DFT results

* SnZnPt (F-43m, no. 216), 119Sn Mössbauer parameters: r²SCAN isomer shift (IS) at the Sn site relative to CaSnO3 or SnO2 1.69 mm/s, Mössbauer quadrupole splitting of tin 0.00 mm/s
* SnAu4Sb (P1, no. 1), 119Sn Mössbauer parameters: r²SCAN isomer shift (IS) at the Sn site relative to CaSnO3 or SnO2 2.24 mm/s, Mössbauer quadrupole splitting of tin 0.57 mm/s, principal EFG component Vzz at the Sn site -6.10 ×10²¹ V/m², η of the EFG at Sn 0.93
* CsScSn2Cl8 (P-3), 119Sn Mössbauer spectrum: r2SCAN+rVV10 isomer shift (IS) at the Sn site relative to CaSnO3 or SnO2 4.00 mm/s, Mössbauer quadrupole splitting of tin 2.01 mm/s, principal EFG component Vzz at the Sn site -24.2 ×10²¹ V/m², η of the EFG at Sn 0.00
* Sn2AuBa6 (P21/c, no. 14), 119Sn Mössbauer parameters: r²SCAN isomer shift (IS) at the Sn site relative to CaSnO3 or SnO2 2.01 mm/s, Mössbauer quadrupole splitting of tin 0.55 mm/s, principal EFG component Vzz at the Sn site -6.27 ×10²¹ V/m², η of the EFG at Sn 0.57
* SnIrMgCa (Cmc21, no. 36), 119Sn Mössbauer parameters: r²SCAN isomer shift (IS) at the Sn site relative to CaSnO3 or SnO2 1.63 mm/s, Mössbauer quadrupole splitting of tin -0.59 mm/s, principal EFG component Vzz at the Sn site 7.10 ×10²¹ V/m², η of the EFG at Sn 0.20
* Sn2Au4Ba3 (C2/m, no. 12), 119Sn Mössbauer parameters: r²SCAN isomer shift (IS) at the Sn site relative to CaSnO3 or SnO2 1.99 mm/s, Mössbauer quadrupole splitting of tin 1.01 mm/s, principal EFG component Vzz at the Sn site -11.8 ×10²¹ V/m², η of the EFG at Sn 0.45
* SnNi9Sc2 (P4/mmm, no. 123), 119Sn Mössbauer parameters: r²SCAN isomer shift (IS) at the Sn site relative to CaSnO3 or SnO2 1.41 mm/s, Mössbauer quadrupole splitting of tin -0.04 mm/s, principal EFG component Vzz at the Sn site 0.45 ×10²¹ V/m², η of the EFG at Sn 0.00
* SnYSe (I4/mmm, no. 139), 119Sn Mössbauer parameters: r2SCAN+rVV10 isomer shift (IS) at the Sn site relative to CaSnO3 or SnO2 2.06 mm/s, Mössbauer quadrupole splitting of tin 1.46 mm/s, principal EFG component Vzz at the Sn site -17.2 ×10²¹ V/m², η of the EFG at Sn 0.39
* Ag2HgSnTeS3 (Cm), 119Sn Mössbauer spectrum: r2SCAN+rVV10 isomer shift (IS) at the Sn site relative to CaSnO3 or SnO2 1.58 mm/s, Mössbauer quadrupole splitting of tin 0.07 mm/s, principal EFG component Vzz at the Sn site -0.78 ×10²¹ V/m², η of the EFG at Sn 0.37
* SnGaMg2La (I4mm, no. 107), 119Sn Mössbauer parameters: r²SCAN isomer shift (IS) at the Sn site relative to CaSnO3 or SnO2 1.85 mm/s, Mössbauer quadrupole splitting of tin -0.88 mm/s, principal EFG component Vzz at the Sn site 10.6 ×10²¹ V/m², η of the EFG at Sn 0.00
* Sn2Au5Ge2 (C2/m, no. 12), 119Sn Mössbauer parameters: r²SCAN isomer shift (IS) at the Sn site relative to CaSnO3 or SnO2 2.52 mm/s, Mössbauer quadrupole splitting of tin 0.55 mm/s, principal EFG component Vzz at the Sn site -5.88 ×10²¹ V/m², η of the EFG at Sn 0.92
* Sn2Zn (Fm-3m, no. 225), 119Sn Mössbauer parameters: r²SCAN isomer shift (IS) at the Sn site relative to CaSnO3 or SnO2 2.70 mm/s, Mössbauer quadrupole splitting of tin 0.00 mm/s
* SnNi2Sc2 (Immm, no. 71), 119Sn Mössbauer parameters: r²SCAN isomer shift (IS) at the Sn site relative to CaSnO3 or SnO2 1.50 mm/s, Mössbauer quadrupole splitting of tin -0.81 mm/s, principal EFG component Vzz at the Sn site 9.56 ×10²¹ V/m², η of the EFG at Sn 0.40
* AgInSnSe4 (Imma), 119Sn Mössbauer spectrum: r2SCAN+rVV10 isomer shift (IS) at the Sn site relative to CaSnO3 or SnO2 1.48 mm/s, Mössbauer quadrupole splitting of tin 0.30 mm/s, principal EFG component Vzz at the Sn site -3.53 ×10²¹ V/m², η of the EFG at Sn 0.42
* SnMoV4 (P4/mmm, no. 123), 119Sn Mössbauer parameters: r²SCAN isomer shift (IS) at the Sn site relative to CaSnO3 or SnO2 1.58 mm/s, Mössbauer quadrupole splitting of tin 0.87 mm/s, principal EFG component Vzz at the Sn site -10.5 ×10²¹ V/m², η of the EFG at Sn 0.00
* vacancy-ordered double perovskite cesium chlorostannate (Fm-3m, no. 225), 119Sn Mössbauer parameters: r2SCAN+rVV10 isomer shift (IS) at the Sn site relative to CaSnO3 or SnO2 0.67 mm/s, Mössbauer quadrupole splitting of tin 0.00 mm/s